Relaxed structures from a DFT study of interstitial N near the interface of amorphous HfO2 on amorphous InGaZn4O7

They can include metastable forms and reference structures, such as a clean host or a free molecule. Learned potentials proposed many of the starting structures, and made any amorphous part.

A periodic cell (Ga11Hf40In11NO157Zn44, charge +2, net moment 1 μB), relaxed in r2SCAN:
264
Lattice="11 0 0 0 11 0 0 0 26.5684" pbc="T T T"
O 8.568 5.115 0.122
O 4.295 8.66 0.24
N 8.643 6.264 0.26
O 2.962 6.495 0.64
O 0.069 7.152 0.612
In 1.437 2.511 0.868
O 6.73 8.955 0.94
O 9.748 9.519 0.893
Zn 0.195 10.808 1.13
O 6.115 5.543 1.343
O 5.146 -0.001 1.524
Zn 5.895 1.807 1.456
O 1.286 4.481 1.484
Zn 7.086 7.193 1.469
Zn 2.824 8.34 1.568
O 1.841 9.952 1.612
In 7.974 10.501 1.584
O 10.84 1.592 2.025
Zn 4.353 5.985 1.982
Zn 3.304 0.079 2.188
Zn 10.209 7.939 2.248
O 7.795 1.45 2.27
O 2.61 1.869 2.49
O 5.373 3.251 2.584
Zn 5.449 9.227 2.643
O 8.879 4.133 2.721
Zn 6.899 4.358 2.741
Ga 9.278 2.365 2.802
O 8.448 7.287 2.838
O 4.257 7.766 2.917
Zn 1.44 5.172 3.245
O 3.422 5.407 3.626
O 7.063 9.983 3.584
Zn 0.972 1.859 3.733
O 0.105 6.524 3.662
In 3.722 3.222 3.767
O 10.286 9.19 3.926
O 4.056 10.539 3.995
In 9.032 5.73 4.18
Zn 5.83 0.297 4.403
O 9.963 1.878 4.522
O 1.703 3.534 4.454
O 7.073 4.915 4.638
O 2.208 8.36 4.561
Zn 8.241 8.805 4.598
Ga 3.612 7.015 4.66
Zn 10.197 10.95 4.749
Ga 0.427 7.965 4.788
O 5.038 2.075 5.034
O 1.312 0.313 5.082
Ga 2.771 10.031 5.158
Zn 6.376 3.383 5.502
O 8.287 7.226 5.696
O 5.06 7.389 5.732
Zn 1.059 4.71 5.94
O 10.06 4.975 5.884
Zn 9.584 3.079 6.13
Zn 6.534 6.166 6.139
O 8.899 10.364 6.084
O 2.409 6.115 6.244
O 6.036 10.858 6.376
Ga 1.21 1.375 6.634
O 0.115 7.941 6.586
O 7.788 2.426 6.714
Zn 5.376 9.001 6.748
Zn 4.701 1.311 6.777
Ga 7.718 0.512 6.93
O 0.482 3.017 6.926
O 5.353 4.508 6.88
O 3.322 9.515 6.874
O 2.874 1.152 7.39
In 9.477 6.597 7.351
Zn 10.245 9.578 7.388
Zn 3.723 5.316 7.486
Zn 2.003 7.682 7.561
O 0.079 0.345 7.669
O 7.63 5.545 7.961
O 6.37 8.361 8.34
In 6.591 3.675 8.423
O 5.254 2.032 8.499
Ga 2.686 10.485 8.455
O 7.736 0.288 8.736
Zn 0.657 3.9 8.726
O 10.716 5.592 8.726
O 9.424 8.404 8.75
O 3.496 6.93 8.832
O 1.45 9.137 8.803
O 2.619 4.171 8.867
Zn 3.333 2.383 9.193
Ga 0.244 0.947 9.417
Zn 4.654 8.382 9.44
Zn 5.767 0.565 9.621
In 6.746 6.482 9.603
O 4.212 10.274 9.578
O 2.048 0.804 9.809
O 10.668 2.615 9.794
In 7.733 9.365 9.788
O 5.354 4.917 10.013
In 10.973 8.966 10.318
Zn 8.296 1.382 10.396
O 7.382 3.142 10.395
In 3.297 5.534 10.431
O 10.12 10.896 10.366
Ga 10.304 5.94 10.458
O 6.064 8.023 10.847
O 8.449 6.145 10.858
O 4.089 2.118 11.019
O 6.93 0.004 11.076
O 0.573 7.126 11.058
Zn 5.588 3.373 11.345
In 3.335 0.011 11.504
O 8.961 8.888 11.493
Zn 8.433 4.292 11.613
O 10.43 4.569 11.706
Zn 10.782 2.647 11.75
O 1.598 9.808 11.9
O 2.291 4.613 12.05
O 3.728 6.899 12.087
Zn 2.09 7.971 12.157
Zn 9.422 10.656 12.224
O 9.096 1.623 12.265
Zn 2.754 2.694 12.367
Zn 8.309 7.402 12.519
Ga 5.176 7.972 12.555
O 4.712 9.763 12.565
O 1.032 1.838 12.946
Zn 6.384 10.801 12.912
Zn 0.583 5.466 13.043
O 5.151 4.03 13.143
O 3.708 0.967 13.432
O 6.56 7.046 13.393
O 8.192 4.129 13.541
Zn 3.498 5.157 13.57
O 6.546 1.636 13.746
Zn 1.067 10.883 13.652
Ga 8.274 2.295 13.823
O 9.569 6.672 13.837
O 1.398 7.138 13.76
Zn 6.488 5.105 13.947
O 10.229 10.002 13.858
Zn 10.748 8.144 14.27
O 7.154 9.617 14.262
O 2.96 3.24 14.373
Hf 4.811 2.259 14.633
O 10.948 4.283 14.61
Zn 4.094 10.285 14.567
O 4.523 8.22 14.693
Hf 1.144 2.704 14.944
O 2.203 9.758 14.861
O 9.315 1.548 15.143
Hf 9.289 5.27 15.29
Hf 8.748 10.36 15.321
O 3.126 5.781 15.401
Hf 2.592 7.737 15.386
Hf 6.52 7.856 15.482
O 0.962 0.876 15.588
O 7.273 5.906 15.582
O 4.775 0.706 15.98
O 5.121 3.777 16.011
O 8.495 8.351 16.024
O 0.64 8.028 16.114
O 8.21 3.782 16.211
O 7.553 0.484 16.526
O 10.197 10.061 16.648
O 1.856 3.309 16.782
Hf 1.288 10.277 16.812
Hf 3.411 4.628 17.048
O 5.4 6.574 16.997
O 5.888 9.114 16.963
O 9.835 6.032 17.085
Hf 8.748 2.094 17.18
O 2.905 8.762 17.171
Hf 6.616 4.723 17.343
Hf 10.066 8.037 17.387
Hf 5.859 0.08 17.601
O 10.28 3.541 18.025
O 1.935 0.671 18.064
Hf 4.488 7.937 18.147
O 10.152 1.083 18.31
O 7.253 2.838 18.305
O 2.968 6.207 18.265
Hf 0.933 2.304 18.465
O 4.899 4.282 18.471
O 0.288 9.366 18.612
O 7.707 5.79 18.727
O 8.689 8.63 18.817
O 4.744 9.884 18.907
O 7.497 0.256 19.004
Hf 9.582 5.103 19.133
O 5.104 1.498 19.174
O 2.329 3.78 19.2
O 0.273 6.835 19.33
Hf 9.369 10.563 19.452
O 5.673 7.467 19.83
Hf 4.207 3.242 20.041
Hf 1.863 5.666 19.993
Hf 7.221 1.941 20.293
O 8.661 3.562 20.334
Hf 7.702 7.704 20.291
Hf 1.06 8.761 20.318
O 0.67 2.025 20.497
O 2.776 7.58 20.51
O 2.422 10.295 20.504
Hf 4.353 10.974 20.47
O 10.949 4.649 20.706
O 8.996 1.011 20.899
O 10.983 10.444 20.913
O 8.963 6.359 20.958
O 5.907 3.383 21.087
O 3.568 5.051 21.14
O 3.351 1.671 21.154
O 8.576 9.401 21.195
O 6.138 0.477 21.424
Hf 10.029 2.707 21.498
Hf 4.609 7.379 21.575
Hf 1.632 0.714 21.763
O 4.629 9.426 21.836
O 10.887 8.111 22.057
O 6.744 8.075 22.234
O 1.368 6.03 22.255
Hf 10.271 5.849 22.403
O 5.667 5.86 22.563
Hf 9.9 10.139 22.615
O 7.814 2.468 22.66
O 10.842 1.121 22.902
Hf 6.526 4.021 22.948
Hf 6.307 10.108 22.854
O 1.735 3.39 23.007
O 1.7 9.782 22.969
O 10.244 3.928 23.137
Hf 2.995 4.797 23.116
O 3.499 7.279 23.302
Hf 1.462 7.784 23.434
O 8.167 5.508 23.521
O 8.175 10.722 23.541
O 4.595 3.507 23.624
O 2.33 1.081 23.761
Hf 6.832 7.019 23.991
O 5.661 0.555 24.239
O 10.878 6.78 24.427
Hf 0.574 2.501 24.463
O 5.642 8.792 24.533
O 10.694 9.63 24.53
Hf 7.763 1.452 24.635
Zn 9.115 4.071 24.798
Hf 4.019 1.943 24.869
O 7.106 3.477 24.939
O 2.465 5.73 24.86
O 9.543 2.071 25.042
O 8.272 7.901 25.043
Hf 1.837 10.493 24.954
O 5.541 6.095 25.278
O 2.071 8.463 25.275
Hf 3.88 7.288 25.453
O 2.385 2.91 25.635
O 0.029 4.108 25.678
Hf 10.029 8.229 25.734
O 3.613 0.055 25.757
O 0.781 0.856 26.031
Hf 5.481 10.173 26.138
O 7.264 0.329 26.286
Zn 5.862 4.369 26.277
O 5.076 2.59 26.405
Hf 1.141 5.631 26.42

A periodic cell (Ga11Hf40In11NO157Zn44, net moment 1 μB), relaxed in r2SCAN:
264
Lattice="11 0 0 0 11 0 0 0 26.5684" pbc="T T T"
O 4.513 8.623 0.165
O 2.987 6.535 0.565
O 10.961 7.19 0.609
N 7.182 8.627 0.581
In 1.522 2.572 0.773
O 9.702 9.546 1.006
Zn 7.502 6.718 1.104
Zn 0.124 10.838 1.074
Zn 5.923 1.705 1.242
Zn 2.843 8.386 1.345
O 1.382 4.523 1.412
O 6.146 5.377 1.406
O 1.869 10.006 1.39
O 5.26 10.805 1.51
In 7.867 10.47 1.602
Zn 4.417 6.059 1.902
Zn 3.367 0.081 2.011
O 10.929 1.615 2.023
Zn 10.192 7.96 2.243
O 2.683 1.86 2.385
O 7.871 1.31 2.504
O 5.54 2.936 2.643
O 8.93 4.052 2.701
Ga 9.358 2.294 2.826
Zn 6.948 4.189 2.753
O 8.479 7.16 2.786
Zn 5.293 9.216 2.822
O 4.138 7.759 2.864
Zn 1.521 5.14 3.187
O 3.525 5.354 3.571
O 6.993 9.834 3.559
Zn 1.065 1.809 3.683
In 3.805 3.181 3.681
O 0.176 6.456 3.693
O 10.283 9.126 3.967
O 4.07 10.558 3.951
In 9.082 5.648 4.137
Zn 5.881 0.364 4.34
O 1.778 3.494 4.403
Zn 8.226 8.649 4.473
O 10.055 1.84 4.559
O 7.119 4.83 4.638
Ga 3.608 6.964 4.632
O 2.223 8.345 4.61
Zn 10.189 10.909 4.743
Ga 0.449 7.91 4.8
O 1.361 0.289 5.072
O 5.018 2.067 5.088
Ga 2.814 10.02 5.146
Zn 6.39 3.337 5.531
O 5.097 7.387 5.646
O 8.301 7.157 5.681
Zn 1.094 4.66 5.875
O 10.09 4.931 5.879
Zn 9.615 3.037 6.132
Zn 6.547 6.127 6.081
O 8.921 10.348 6.106
O 2.452 6.072 6.211
O 6.066 10.843 6.328
Ga 1.23 1.343 6.622
O 0.136 7.894 6.606
O 7.816 2.398 6.743
Zn 5.414 8.975 6.717
Zn 4.714 1.25 6.8
Ga 7.733 0.48 6.943
O 0.533 2.996 6.922
O 5.394 4.52 6.901
O 3.372 9.516 6.873
In 9.494 6.552 7.342
O 2.884 1.13 7.415
Zn 10.248 9.548 7.384
Zn 3.736 5.279 7.494
Zn 2.019 7.655 7.556
O 0.108 0.318 7.679
O 7.674 5.507 7.998
O 6.373 8.337 8.332
In 6.616 3.65 8.443
O 5.268 2.011 8.513
Ga 2.704 10.464 8.466
Zn 0.68 3.882 8.717
O 10.732 5.568 8.739
O 7.719 0.259 8.755
O 3.504 6.904 8.824
O 9.432 8.384 8.759
O 1.472 9.114 8.807
O 2.644 4.152 8.883
Zn 3.346 2.358 9.213
Ga 0.26 0.928 9.427
Zn 4.666 8.359 9.437
In 6.771 6.46 9.613
O 4.223 10.252 9.6
Zn 5.77 0.55 9.66
O 2.062 0.78 9.833
O 10.696 2.602 9.801
In 7.737 9.341 9.805
O 5.371 4.9 10.036
In 10.983 8.955 10.327
Zn 8.298 1.351 10.442
O 7.392 3.118 10.423
O 10.123 10.89 10.384
In 3.313 5.524 10.452
Ga 10.314 5.919 10.471
O 6.08 8.002 10.847
O 8.463 6.127 10.888
O 4.105 2.098 11.043
O 0.579 7.113 11.062
O 6.938 10.984 11.113
Zn 5.597 3.365 11.384
O 8.971 8.867 11.504
In 3.338 10.986 11.54
Zn 8.44 4.276 11.65
O 10.441 4.552 11.724
Zn 10.782 2.625 11.765
O 1.593 9.79 11.912
O 2.31 4.6 12.07
O 3.733 6.91 12.076
Zn 2.083 7.955 12.194
O 9.099 1.604 12.314
Zn 9.424 10.629 12.261
Zn 2.761 2.67 12.388
Zn 8.33 7.393 12.563
Ga 5.19 7.955 12.572
O 4.734 9.741 12.576
O 1.041 1.81 12.942
Zn 6.388 10.793 12.965
Zn 0.568 5.45 13.085
O 5.158 4.025 13.179
O 6.57 7.043 13.419
O 3.738 0.929 13.467
O 8.183 4.11 13.565
Zn 3.487 5.114 13.623
Zn 1.048 10.854 13.693
O 6.548 1.626 13.797
O 1.399 7.111 13.785
Ga 8.282 2.28 13.891
O 9.561 6.66 13.901
O 10.212 9.966 13.89
Zn 6.491 5.104 13.993
O 7.189 9.608 14.301
O 2.957 3.199 14.377
Zn 10.755 8.118 14.368
O 10.923 4.257 14.619
Zn 4.078 10.256 14.608
Hf 4.811 2.245 14.693
O 4.531 8.218 14.73
O 2.183 9.701 14.869
Hf 1.131 2.681 14.965
O 9.322 1.533 15.211
Hf 9.276 5.24 15.352
O 3.125 5.749 15.435
Hf 2.586 7.701 15.44
Hf 8.765 10.341 15.407
Hf 6.525 7.871 15.544
O 1 0.843 15.575
O 7.272 5.917 15.618
O 4.763 0.699 16.036
O 5.105 3.765 16.069
O 8.145 3.753 16.222
O 0.654 7.903 16.18
O 8.472 8.369 16.158
O 7.534 0.467 16.577
O 10.289 9.986 16.629
O 1.814 3.316 16.766
Hf 1.338 10.283 16.872
O 5.402 6.605 17.023
O 5.886 9.128 17.034
Hf 3.386 4.616 17.131
O 9.796 6.027 17.124
O 2.919 8.798 17.179
Hf 8.706 2.093 17.273
Hf 6.606 4.764 17.407
Hf 10.118 8.04 17.507
Hf 5.838 0.101 17.683
O 10.214 3.501 17.992
O 1.95 0.724 18.07
Hf 4.478 7.952 18.193
O 10.15 1.023 18.298
O 2.95 6.248 18.28
O 7.282 2.967 18.418
Hf 0.901 2.327 18.498
O 4.906 4.336 18.519
O 0.402 9.379 18.651
O 7.698 5.905 18.792
O 8.773 8.717 18.977
O 4.704 9.912 18.968
O 7.503 0.405 19.053
O 2.391 3.796 19.105
O 5.052 1.525 19.191
Hf 9.626 5.128 19.172
O 0.21 6.831 19.28
Hf 9.337 10.684 19.63
O 5.6 7.415 19.845
Hf 1.819 5.667 20.023
Hf 4.177 3.235 20.075
Hf 7.66 7.623 20.26
Hf 7.248 2.077 20.413
O 0.133 4.482 20.439
Hf 1.049 8.793 20.408
O 0.669 1.908 20.472
O 8.709 3.719 20.467
Hf 4.326 0.017 20.553
O 2.701 7.552 20.617
O 2.38 10.312 20.667
O 9.041 1.245 20.903
O 9.046 6.412 20.959
O 5.881 3.528 21.089
O 10.843 10.36 21.077
O 3.32 1.704 21.203
O 3.402 4.909 21.247
O 6.154 0.53 21.415
O 8.324 9.569 21.357
Hf 10.193 2.886 21.529
Hf 4.647 7.41 21.692
O 4.732 9.454 21.814
Hf 1.554 0.743 21.909
O 6.729 7.916 22.148
O 10.906 8.024 22.103
O 1.218 5.915 22.349
Hf 6.595 10.001 22.621
O 7.596 2.473 22.711
O 1.41 3.084 22.806
O 5.517 5.944 22.808
Hf 9.933 6.129 22.752
Hf 9.916 9.883 22.898
O 10.755 1.107 23.039
Hf 6.382 4.105 23.007
Hf 2.654 4.548 23.117
O 1.392 9.769 23.088
O 10.13 4.093 23.208
O 3.454 7.502 23.313
O 8.001 5.478 23.363
Hf 1.469 7.702 23.501
O 4.436 3.48 23.576
O 8.902 7.978 23.738
O 8.214 10.77 23.694
O 2.485 0.884 23.764
Hf 7.023 7.084 24.184
O 5.645 0.618 24.251
O 5.691 8.815 24.351
Hf 0.277 2.563 24.537
Hf 7.669 1.546 24.577
O 10.967 6.755 24.614
Hf 3.986 1.9 24.809
O 2.444 5.769 24.766
O 10.666 9.621 24.869
O 6.982 3.558 24.992
Hf 1.756 10.459 25.045
O 9.367 2.256 25.205
Zn 8.924 4.412 25.217
O 2.15 8.479 25.323
O 2.245 3.003 25.375
O 5.605 6.159 25.409
Hf 3.95 7.28 25.357
O 10.914 4.21 25.782
Hf 9.708 8.08 25.767
O 3.615 0.061 25.861
O 8.411 6.331 25.876
O 7.641 8.807 25.867
Hf 5.49 10.229 25.945
O 0.737 0.966 26.029
Zn 5.754 4.368 26.308
O 7.096 0.569 26.415
Hf 1.098 5.74 26.367
O 4.821 2.658 26.456

A periodic cell (Ga11Hf40In11NO157Zn44, charge +1, net moment 2 μB), relaxed in r2SCAN:
264
Lattice="11 0 0 0 11 0 0 0 26.5684" pbc="T T T"
O 4.658 8.599 0.286
O 6.8 8.916 0.517
O 10.998 7.175 0.579
O 2.967 6.521 0.651
In 1.469 2.453 0.886
O 9.577 9.508 0.89
Zn 0.083 10.754 1.034
Zn 7.525 6.662 1.082
N 5.76 8.27 1.063
O 6.123 5.371 1.312
O 1.89 9.955 1.331
Zn 5.782 1.832 1.401
O 5.316 10.976 1.376
O 1.3 4.445 1.455
Zn 2.679 8.278 1.592
In 7.786 10.497 1.644
O 10.815 1.52 2.034
Zn 4.398 5.899 2.017
Zn 3.461 10.962 2.036
Zn 10.114 7.947 2.2
O 7.706 1.376 2.495
O 2.643 1.721 2.474
O 5.321 3.186 2.611
O 8.868 4.052 2.687
Zn 6.894 4.222 2.736
O 8.416 7.14 2.679
Ga 9.263 2.287 2.837
O 3.971 7.63 2.916
Zn 1.403 5.104 3.222
Zn 5.379 8.734 3.482
O 3.405 5.28 3.634
O 0.096 6.488 3.645
O 6.981 9.795 3.58
Zn 0.971 1.75 3.693
In 3.669 3.13 3.783
O 10.225 9.153 3.918
O 4.1 10.399 3.941
In 9.009 5.689 4.113
Zn 5.853 0.343 4.296
O 1.636 3.453 4.416
O 9.966 1.835 4.556
O 7.051 4.878 4.603
O 2.135 8.351 4.612
Ga 3.45 6.89 4.696
Zn 8.268 8.848 4.722
Ga 0.362 7.927 4.78
Zn 10.208 10.919 4.765
O 5.012 2.037 5.046
O 1.326 0.273 5.085
Ga 2.779 10.004 5.151
O 5.111 7.538 5.387
Zn 6.344 3.367 5.502
O 8.254 7.184 5.659
Zn 1.026 4.666 5.891
O 10.035 4.957 5.851
Zn 6.489 6.178 6.043
Zn 9.57 3.061 6.127
O 8.898 10.323 6.096
O 2.425 6.077 6.218
O 6.054 10.835 6.293
Ga 1.201 1.372 6.622
O 0.082 7.891 6.589
O 7.769 2.413 6.711
Zn 5.362 8.99 6.73
Zn 4.704 1.237 6.779
Ga 7.707 0.497 6.918
O 0.483 3.019 6.932
O 5.355 4.59 6.852
O 3.352 9.502 6.87
In 9.447 6.56 7.337
O 2.863 1.127 7.382
Zn 10.278 9.558 7.427
Zn 3.689 5.251 7.535
Zn 1.94 7.649 7.587
O 0.034 0.371 7.652
O 7.65 5.513 7.978
O 6.327 8.315 8.294
In 6.597 3.662 8.401
O 5.234 2.033 8.481
Ga 2.676 10.474 8.452
O 7.689 0.269 8.726
Zn 0.636 3.899 8.726
O 10.728 5.605 8.726
O 3.437 6.922 8.819
O 9.398 8.392 8.757
O 1.385 9.162 8.762
O 2.605 4.158 8.884
Zn 3.317 2.365 9.194
Ga 0.225 0.953 9.409
Zn 4.632 8.362 9.413
Zn 5.749 0.568 9.628
In 6.746 6.459 9.597
O 4.194 10.26 9.583
O 2.03 0.797 9.804
O 10.657 2.619 9.808
In 7.709 9.352 9.783
O 5.327 4.916 10.005
In 10.947 8.973 10.339
Zn 8.282 1.38 10.403
O 7.369 3.142 10.403
O 10.093 10.909 10.362
In 3.277 5.537 10.451
Ga 10.299 5.943 10.46
O 6.059 8.027 10.818
O 8.445 6.146 10.876
O 4.075 2.112 11.024
O 6.92 0.008 11.086
O 0.572 7.133 11.058
Zn 5.574 3.379 11.343
In 3.326 0.01 11.514
O 8.946 8.893 11.499
Zn 8.428 4.287 11.624
O 10.429 4.579 11.719
Zn 10.777 2.651 11.763
O 1.581 9.818 11.905
O 2.286 4.619 12.08
O 3.723 6.916 12.087
Zn 2.081 7.983 12.167
Zn 9.394 10.662 12.231
O 9.088 1.632 12.285
Zn 2.753 2.694 12.388
Zn 8.309 7.405 12.535
Ga 5.182 7.98 12.531
O 4.711 9.763 12.572
Zn 6.377 10.811 12.929
O 1.026 1.852 12.97
Zn 0.577 5.477 13.061
O 5.15 4.035 13.151
O 3.721 0.969 13.448
O 6.544 7.06 13.4
O 8.192 4.141 13.56
Zn 3.502 5.156 13.593
Zn 1.042 10.901 13.676
O 6.549 1.64 13.776
Ga 8.276 2.307 13.848
O 1.39 7.156 13.77
O 9.554 6.7 13.875
O 10.208 10.014 13.864
Zn 6.488 5.116 13.954
Zn 10.748 8.164 14.306
O 7.153 9.618 14.276
O 2.963 3.24 14.396
O 10.944 4.309 14.637
Zn 4.078 10.292 14.586
Hf 4.814 2.261 14.66
O 4.513 8.251 14.735
O 2.178 9.766 14.873
Hf 1.143 2.727 14.972
O 9.317 1.566 15.175
Hf 9.287 5.293 15.327
Hf 8.738 10.363 15.35
O 3.119 5.795 15.411
Hf 2.577 7.752 15.406
Hf 6.502 7.877 15.505
O 0.977 0.9 15.609
O 7.264 5.928 15.595
O 4.763 0.719 16.012
O 5.126 3.801 16.021
O 0.64 7.99 16.148
O 8.467 8.381 16.097
O 8.206 3.801 16.234
O 7.529 0.5 16.524
O 10.236 10.046 16.615
O 1.849 3.341 16.807
Hf 1.303 10.31 16.851
O 5.377 6.587 17.007
O 5.877 9.124 17.006
Hf 3.405 4.656 17.072
O 9.816 6.061 17.123
Hf 8.738 2.093 17.202
O 2.89 8.802 17.188
Hf 6.6 4.747 17.351
Hf 10.08 8.076 17.433
Hf 5.845 0.09 17.644
O 10.265 3.542 18.049
O 1.953 0.712 18.088
Hf 4.462 7.953 18.171
O 10.159 1.066 18.291
O 7.247 2.89 18.317
O 2.963 6.237 18.282
Hf 0.922 2.326 18.499
O 4.888 4.287 18.482
O 0.305 9.431 18.645
O 7.684 5.862 18.748
O 8.737 8.69 18.901
O 7.503 0.306 18.986
O 4.736 9.897 18.966
O 5.088 1.51 19.201
O 2.318 3.805 19.231
Hf 9.576 5.124 19.157
O 0.311 6.888 19.336
Hf 9.372 10.626 19.545
O 5.615 7.408 19.811
Hf 1.873 5.706 20.032
Hf 4.186 3.242 20.061
Hf 7.655 7.646 20.22
Hf 7.211 2.004 20.276
O 8.649 3.661 20.36
Hf 1.059 8.78 20.354
O 0.635 2.014 20.516
O 2.772 7.603 20.576
O 2.397 10.318 20.569
Hf 4.355 10.985 20.55
O 10.959 4.692 20.715
O 8.982 1.139 20.828
O 9.011 6.419 20.901
O 5.899 3.427 21.094
O 10.882 10.363 21.051
O 3.336 1.683 21.196
O 3.599 5.055 21.153
O 8.375 9.526 21.293
O 6.179 0.522 21.403
Hf 10.007 2.754 21.546
Hf 4.688 7.4 21.641
Hf 1.578 0.727 21.824
O 4.731 9.444 21.877
O 6.737 7.961 22.103
O 10.935 8.022 22.088
O 1.402 6.007 22.306
Hf 10.253 5.902 22.408
Hf 6.677 10.011 22.609
O 7.888 2.564 22.651
O 5.731 5.913 22.678
O 10.839 1.173 22.949
Hf 6.56 4.099 22.925
Hf 9.915 9.898 22.853
O 1.785 3.335 23.007
O 1.616 9.765 23.019
Hf 2.993 4.783 23.098
O 10.314 3.964 23.175
O 3.536 7.211 23.34
O 8.281 5.529 23.383
Hf 1.516 7.766 23.483
O 8.293 10.914 23.539
O 4.634 3.561 23.623
O 2.335 1.032 23.791
O 8.798 8.332 23.849
Hf 7.109 7.096 24.067
O 5.724 0.731 24.213
O 6.029 8.96 24.428
Hf 0.534 2.528 24.48
O 0.001 6.774 24.521
Hf 7.801 1.571 24.59
Hf 3.989 1.992 24.792
O 10.836 9.628 24.767
O 7.177 3.623 24.928
Zn 9.129 4.234 24.872
O 2.496 5.663 24.908
Hf 1.841 10.482 25.028
O 9.555 2.164 25.1
O 5.618 6.189 25.286
O 2.353 8.501 25.267
Hf 3.882 7.115 25.453
O 2.35 2.932 25.628
O 3.676 0.085 25.75
O 10.947 4.181 25.706
Hf 9.829 8.108 25.679
O 8.236 6.86 25.884
Hf 5.609 10.425 25.855
O 0.776 0.895 26.06
Zn 5.88 4.383 26.203
O 7.351 0.426 26.272
O 5.053 2.627 26.341
Hf 1.079 5.642 26.421
